Relaxed structures from a DFT study of F on O's site next to a vacancy of Al in LaAlO3 (R-3c)

They can include metastable forms and reference structures, such as a clean host or a free molecule. Learned potentials proposed many of the starting structures, and made any amorphous part.

A periodic cell (Al31FLa32O95, charge -2), relaxed in HSE06:
159
Lattice="0 0 -13.0697 0 -12.3752 4.3566 -10.7172 6.1876 4.3566" pbc="T T T"
O -2.903 0.016 -9.866
O -0.215 -4.651 -9.82
La -2.689 -4.623 -9.795
O -1.273 -2.168 -9.82
La -5.36 -0.009 -9.796
La -0.065 -0.023 -9.707
Al -5.347 -3.088 -8.711
O -1.422 -8.671 -7.654
O -1.498 0.689 -7.744
La -5.346 -6.188 -7.625
O -2.484 -6.203 -7.612
La -0.005 -6.197 -7.613
O -4.115 -4.062 -7.643
O -6.785 -3.708 -7.618
O -1.441 -3.726 -7.633
O -5.149 -1.554 -7.617
La -2.534 -1.452 -7.561
O -6.799 0.593 -7.636
O -4.142 0.944 -7.642
O -7.825 3.094 -7.639
La -5.359 3.093 -7.612
O -9.459 5.246 -7.643
Al -0.006 -9.287 -6.53
Al -8.037 -4.643 -6.521
Al -2.677 -4.639 -6.535
Al -5.355 -0.002 -6.54
Al -8.048 4.637 -6.531
O -1.282 -10.179 -5.489
O -5.574 -7.723 -5.452
O -0.199 -7.719 -5.47
O -3.927 -5.592 -5.452
O -8.236 -3.082 -5.453
La -5.356 -3.085 -5.462
La -0.005 -2.939 -5.526
O -6.617 -0.936 -5.454
O -5.575 1.551 -5.458
O -9.287 3.651 -5.514
O -3.943 -9.864 -5.438
La -2.671 -7.731 -5.449
O -9.278 -5.555 -5.423
O -6.605 -5.222 -5.411
O -1.239 -5.228 -5.441
O -2.908 -3.119 -5.438
O -1.358 -0.976 -5.384
O -9.29 -0.599 -5.421
O -3.959 -0.601 -5.428
La -8.031 1.541 -5.447
Al -2.712 -10.806 -4.394
Al -5.362 -6.182 -4.352
Al -0.001 -6.178 -4.363
Al -8.035 -1.554 -4.352
Al -10.713 3.054 -4.392
Al -5.353 3.089 -4.362
Al -2.711 -1.564 -4.335
O -10.505 4.526 -3.363
O -2.499 -9.254 -3.267
O -4.124 -7.129 -3.274
O -1.44 -6.801 -3.277
La -8.062 -4.652 -3.281
O -10.528 -4.645 -3.257
O -5.142 -4.647 -3.256
La -2.666 -4.64 -3.282
O -6.789 -2.515 -3.286
O -4.122 -2.153 -3.262
La -5.344 0.016 -3.281
O -9.451 2.094 -3.302
O -4.116 2.159 -3.265
O -6.79 2.477 -3.266
La -0.051 -9.331 -3.199
O -6.795 -6.782 -3.246
O -1.451 -2.508 -3.243
O -9.456 -2.176 -3.249
O -7.823 -0.029 -3.247
O -2.5 -0.001 -3.244
La -8.135 4.636 -3.21
Al -2.694 -7.722 -2.174
Al -5.354 -3.094 -2.185
Al -0.001 -3.089 -2.186
Al -8.034 1.53 -2.18
Al -2.675 1.544 -2.185
La -2.536 -10.901 -1.164
O -0.163 -10.669 -1.071
O -3.926 -8.67 -1.094
O -6.607 -8.341 -1.089
O -1.258 -8.272 -1.066
O -8.273 -6.193 -1.064
La -5.357 -6.215 -1.087
O -2.898 -6.164 -1.11
O -6.596 -4.04 -1.102
O -1.245 -4.032 -1.082
O -3.926 -3.678 -1.079
O -0.184 -1.552 -1.085
La -8.052 -1.546 -1.085
O -5.574 -1.547 -1.107
La -2.656 -1.535 -1.102
O -9.269 0.588 -1.085
O -3.937 0.613 -1.093
O -6.605 0.936 -1.078
O -8.218 3.073 -1.1
La -5.354 3.079 -1.104
O -9.305 -3.715 -1.042
Al -7.973 -4.621 -0.046
Al -2.687 -4.637 -0.006
Al -5.362 -0.01 -0.008
Al -0.001 -0.001 -0.012
F -9.368 -5.226 1.036
O -1.426 -9.877 1.117
O -5.152 -7.736 1.089
La -2.686 -7.746 1.083
O -6.823 -5.603 1.094
O -1.442 -5.597 1.073
O -4.131 -5.248 1.08
O -7.853 -3.129 1.111
La -5.353 -3.092 1.105
O -2.492 -3.108 1.09
La -0.001 -3.081 1.077
O -9.481 -0.968 1.078
O -4.116 -0.962 1.053
O -6.798 -0.632 1.079
O -1.428 -0.625 1.089
O -10.52 1.523 1.118
La -8.053 1.543 1.079
O -5.161 1.528 1.101
La -2.67 1.542 1.076
O -6.792 3.671 1.089
O -9.467 4.013 1.09
Al -5.363 -6.193 2.181
Al -0.006 -6.191 2.181
Al -8.043 -1.551 2.18
Al -2.694 -1.553 2.166
Al -5.366 3.09 2.18
O -3.948 -2.488 3.235
O -8.225 0.023 3.242
O -1.269 -11.428 3.301
O -2.881 -9.276 3.262
La -0.006 -9.305 3.263
O -6.532 -7.149 3.305
O -1.244 -7.131 3.262
O -9.144 -6.824 3.327
O -3.902 -6.776 3.264
La -8.095 -4.683 3.297
O -5.566 -4.636 3.256
O -9.267 -2.429 3.293
O -6.604 -2.137 3.28
La -10.709 0.019 3.259
O -6.601 2.151 3.265
O -9.286 2.49 3.277
La -8.063 4.651 3.264
Al -2.675 -7.733 4.348
Al -7.996 -7.752 4.375
Al -10.71 -3.048 4.375
Al -8.033 1.551 4.35
La -10.711 -6.186 5.203
O -4.114 -8.35 5.443
O -9.446 -4.032 5.446
La -8.03 -1.553 5.443
O -9.471 0.935 5.445
O -7.805 -6.204 5.504
O -10.513 -1.547 5.471

A periodic cell (Al31FLa32O95, charge -2), relaxed in DD-r2SCAN (22.6% exact exchange):
159
Lattice="0 0 -13.0462 0 -12.3347 4.3487 -10.6821 6.1673 4.3487" pbc="T T T"
La -2.68 -4.608 -9.775
O -0.179 -4.632 -9.803
O -1.283 -2.187 -9.802
La -5.342 -0.008 -9.775
O -2.86 0.018 -9.843
O -6.598 2.18 -9.783
La -0.06 -0.02 -9.691
Al -5.331 -3.077 -8.693
Al -8.006 1.548 -8.701
O -1.469 0.717 -7.732
O -1.399 -8.614 -7.641
La -5.33 -6.164 -7.609
O -2.509 -6.183 -7.592
La -0.005 -6.17 -7.595
O -4.087 -4.021 -7.628
O -6.748 -3.724 -7.604
O -1.418 -3.743 -7.619
La -8.003 -1.545 -7.61
O -5.169 -1.55 -7.596
O -6.757 0.62 -7.623
O -9.421 0.901 -7.608
O -4.105 0.911 -7.622
O -7.831 3.082 -7.617
La -5.338 3.083 -7.594
O -9.413 5.254 -7.628
La -2.522 -1.444 -7.549
Al -0.007 -9.254 -6.516
Al -8.01 -4.625 -6.507
Al -2.667 -4.62 -6.521
Al -5.336 0 -6.524
Al -8.021 4.623 -6.517
O -1.298 -10.111 -5.479
O -0.166 -7.692 -5.458
La -5.336 -3.073 -5.45
La -0.003 -2.917 -5.509
O -9.27 3.673 -5.496
O -3.949 -9.86 -5.424
O -5.519 -7.693 -5.443
La -2.663 -7.703 -5.435
O -9.265 -5.509 -5.414
O -3.932 -5.537 -5.437
O -6.6 -5.232 -5.399
O -1.254 -5.24 -5.426
O -8.175 -3.07 -5.44
O -2.863 -3.1 -5.434
O -6.612 -0.9 -5.439
O -1.368 -0.936 -5.367
O -9.277 -0.625 -5.406
O -3.964 -0.624 -5.41
La -8.003 1.538 -5.435
O -5.526 1.551 -5.449
Al -2.701 -10.767 -4.383
Al -0.001 -6.156 -4.352
Al -10.678 3.047 -4.382
Al -5.334 3.08 -4.351
Al -5.344 -6.16 -4.342
Al -2.702 -1.556 -4.325
Al -8.008 -1.547 -4.341
O -10.501 4.517 -3.356
O -2.525 -9.223 -3.257
O -4.092 -7.076 -3.268
O -1.417 -6.807 -3.267
La -8.033 -4.634 -3.272
La -2.657 -4.623 -3.273
O -6.748 -2.474 -3.277
O -4.089 -2.18 -3.255
La -5.327 0.016 -3.272
O -9.404 2.12 -3.292
O -4.085 2.176 -3.261
O -6.75 2.439 -3.258
La -0.048 -9.306 -3.196
O -6.756 -6.791 -3.24
O -10.524 -4.631 -3.245
O -5.163 -4.633 -3.243
O -1.426 -2.473 -3.243
O -9.407 -2.198 -3.24
O -7.832 -0.028 -3.237
O -2.527 -0.005 -3.227
La -8.109 4.621 -3.205
Al -2.684 -7.697 -2.168
Al -5.336 -3.083 -2.178
Al -0.001 -3.078 -2.18
Al -8.009 1.527 -2.172
Al -2.667 1.541 -2.179
La -2.517 -10.869 -1.156
O -0.12 -10.635 -1.065
O -3.933 -8.605 -1.088
O -6.603 -8.335 -1.08
O -1.271 -8.276 -1.061
O -8.211 -6.167 -1.066
La -5.338 -6.192 -1.082
O -2.854 -6.142 -1.107
O -6.595 -3.99 -1.093
O -1.259 -3.985 -1.078
O -3.932 -3.695 -1.073
La -8.025 -1.537 -1.08
O -5.518 -1.537 -1.106
La -2.65 -1.53 -1.095
O -0.155 -1.54 -1.088
O -9.256 0.618 -1.081
O -3.939 0.646 -1.084
O -6.6 0.906 -1.072
O -8.155 3.064 -1.095
La -5.337 3.073 -1.099
O -9.295 -3.73 -1.033
Al -7.949 -4.604 -0.042
Al -2.679 -4.621 -0.003
Al -5.344 -0.008 -0.004
Al -0.001 0.001 -0.009
F -9.323 -5.243 1.032
O -1.407 -9.877 1.11
O -5.167 -7.713 1.096
La -2.678 -7.72 1.083
O -6.785 -5.558 1.09
O -1.419 -5.548 1.071
O -4.101 -5.261 1.08
O -7.867 -3.123 1.12
La -5.337 -3.081 1.108
O -2.518 -3.097 1.092
La -0.002 -3.072 1.079
O -9.43 -0.933 1.077
O -4.086 -0.93 1.055
O -6.759 -0.663 1.078
O -1.408 -0.65 1.088
O -10.516 1.519 1.119
La -8.026 1.54 1.08
O -5.179 1.522 1.105
O -6.75 3.69 1.088
O -9.415 3.97 1.095
Al -5.347 -6.171 2.18
Al -0.006 -6.169 2.18
Al -8.017 -1.545 2.18
Al -2.684 -1.547 2.165
Al -5.348 3.082 2.179
O -5.515 -4.616 3.248
O -3.948 -2.447 3.238
O -8.164 0.028 3.236
O -1.277 -11.414 3.295
La -0.004 -9.269 3.261
O -2.838 -9.241 3.254
O -6.532 -7.093 3.299
O -1.259 -7.071 3.26
O -9.135 -6.831 3.326
O -3.908 -6.779 3.265
La -8.081 -4.671 3.291
O -9.254 -2.382 3.295
O -6.598 -2.154 3.278
La -10.675 0.016 3.255
O -9.275 2.457 3.279
La -8.033 4.635 3.262
Al -2.666 -7.706 4.343
Al -7.97 -7.725 4.371
Al -10.674 -3.037 4.371
La -10.676 -6.164 5.219
La -2.663 -10.794 5.425
O -4.082 -8.353 5.435
O -9.4 -3.986 5.444
O -7.814 -6.181 5.495
O -10.515 -1.542 5.468

A periodic cell (Al31FLa32O95, charge -2), relaxed in r2SCAN:
159
Lattice="0 0 -13.1111 0 -12.3986 4.3704 -10.7375 6.1993 4.3704" pbc="T T T"
O -0.193 -4.652 -9.856
O -2.888 0.022 -9.899
La -2.694 -4.632 -9.824
O -1.284 -2.184 -9.845
La -5.37 -0.007 -9.824
O -6.626 2.184 -9.83
La -0.061 -0.019 -9.737
Al -5.358 -3.093 -8.736
Al -8.048 1.556 -8.744
O -1.484 0.704 -7.772
O -1.411 -8.671 -7.681
O -4.112 -4.053 -7.668
O -1.431 -3.755 -7.658
O -6.798 0.612 -7.663
O -4.133 0.923 -7.663
O -7.861 3.096 -7.652
O -9.467 5.27 -7.668
La -5.357 -6.196 -7.646
O -2.511 -6.217 -7.626
La -0.005 -6.204 -7.633
O -6.788 -3.736 -7.643
La -8.044 -1.554 -7.647
O -5.183 -1.56 -7.631
La -2.536 -1.452 -7.585
La -5.367 3.099 -7.632
Al -2.681 -4.644 -6.554
Al -5.364 0 -6.557
Al -0.007 -9.303 -6.548
Al -8.051 -4.649 -6.539
Al -8.062 4.647 -6.549
O -1.298 -10.171 -5.503
O -5.561 -7.73 -5.474
La -2.676 -7.742 -5.462
O -0.178 -7.728 -5.489
O -3.946 -5.574 -5.463
O -1.254 -5.253 -5.451
O -8.23 -3.082 -5.473
La -5.364 -3.088 -5.477
O -2.89 -3.115 -5.463
La -0.004 -2.934 -5.538
O -6.641 -0.911 -5.465
La -8.045 1.547 -5.462
O -5.565 1.561 -5.48
O -9.314 3.684 -5.522
O -3.964 -9.897 -5.448
O -9.307 -5.543 -5.438
O -6.629 -5.246 -5.422
O -1.369 -0.95 -5.394
O -9.32 -0.615 -5.43
O -3.978 -0.615 -5.437
Al -2.716 -10.823 -4.406
Al -5.372 -6.192 -4.363
Al -0.001 -6.188 -4.374
Al -8.049 -1.555 -4.363
Al -10.733 3.061 -4.404
Al -5.362 3.096 -4.373
Al -2.717 -1.565 -4.345
O -10.542 4.536 -3.366
O -2.524 -9.276 -3.268
O -4.118 -7.126 -3.287
O -6.797 -6.819 -3.258
O -1.43 -6.835 -3.285
O -10.568 -4.658 -3.257
La -8.076 -4.659 -3.288
O -5.177 -4.66 -3.254
La -2.671 -4.648 -3.289
O -6.789 -2.501 -3.297
O -1.439 -2.498 -3.259
O -9.461 -2.203 -3.257
O -4.116 -2.184 -3.272
La -5.354 0.016 -3.288
O -9.458 2.116 -3.312
O -4.111 2.176 -3.279
O -6.79 2.459 -3.276
La -0.047 -9.353 -3.21
O -7.86 -0.032 -3.248
O -2.528 -0.007 -3.241
La -8.152 4.647 -3.22
Al -2.698 -7.736 -2.179
Al -5.364 -3.099 -2.188
Al -0.001 -3.093 -2.191
Al -8.05 1.535 -2.183
La -2.532 -10.924 -1.163
O -0.137 -10.686 -1.077
O -3.947 -8.657 -1.092
O -6.632 -8.368 -1.083
O -1.272 -8.304 -1.063
O -8.265 -6.197 -1.074
La -5.366 -6.224 -1.088
O -2.881 -6.17 -1.117
O -6.623 -4.018 -1.098
O -1.26 -4.013 -1.081
O -3.947 -3.7 -1.075
La -8.067 -1.545 -1.086
O -5.56 -1.541 -1.116
La -2.663 -1.537 -1.101
O -0.165 -1.545 -1.097
O -9.298 0.614 -1.084
O -3.954 0.641 -1.089
O -6.629 0.924 -1.074
O -8.211 3.084 -1.106
La -5.365 3.089 -1.105
O -9.338 -3.737 -1.036
Al -7.99 -4.628 -0.043
Al -2.692 -4.645 -0.003
Al -5.372 -0.009 -0.004
Al -0.001 0.001 -0.009
F -9.377 -5.265 1.038
O -1.418 -9.921 1.115
O -5.183 -7.755 1.104
La -2.692 -7.76 1.088
O -6.824 -5.598 1.094
O -1.432 -5.59 1.074
O -4.127 -5.281 1.084
O -7.897 -3.141 1.128
La -5.365 -3.098 1.113
O -2.518 -3.116 1.103
La -0.002 -3.087 1.084
O -9.485 -0.951 1.081
O -4.113 -0.948 1.057
O -6.799 -0.659 1.082
O -1.421 -0.647 1.091
O -10.56 1.524 1.129
La -8.067 1.547 1.085
O -5.194 1.527 1.115
O -6.79 3.696 1.091
O -9.47 3.998 1.097
Al -2.68 -10.85 2.18
Al -5.374 -6.203 2.191
Al -0.006 -6.201 2.191
Al -8.059 -1.553 2.19
Al -2.698 -1.555 2.176
Al -5.376 3.098 2.19
O -8.218 0.031 3.248
O -1.279 -11.461 3.314
O -2.864 -9.287 3.267
La -0.005 -9.317 3.277
O -6.56 -7.137 3.317
O -1.26 -7.116 3.278
O -9.177 -6.851 3.345
O -3.923 -6.803 3.283
La -8.12 -4.695 3.307
O -5.555 -4.638 3.262
O -3.964 -2.467 3.255
O -9.297 -2.403 3.312
O -6.627 -2.154 3.296
La -10.73 0.018 3.272
O -9.317 2.482 3.297
La -8.076 4.661 3.279
Al -8.011 -7.765 4.393
Al -2.68 -7.746 4.365
Al -10.73 -3.052 4.393
La -10.731 -6.197 5.239
La -2.677 -10.851 5.452
O -4.108 -8.389 5.46
O -7.842 -6.217 5.528
O -9.454 -4.022 5.465
O -10.557 -1.553 5.5
O -9.475 0.913 5.464
